r2SCAN gives an O atom (bonded to 1 In and 3 Zn; 3.55 Å from the defect) at an O vacancy (charge 0; the missing O was bonded to 1 In, 1 Ga and 1 Zn; nearest metals In at 1.6 Å, Ga at 1.7 Å, Zn at 2.2 Å, Zn at 3.0 Å and Ga at 3.6 Å) in amorphous InGaZnO4 (remark: not checked against measurements; a learned potential made the glass; with the core hole its sign may differ) an initial-state O 1s binding-energy shift (relative to its element's mean in the defect-free film) of -0.36 eV and an initial-state O 1s binding-energy shift (relative to the same atom without the defect) of 0.11 eV.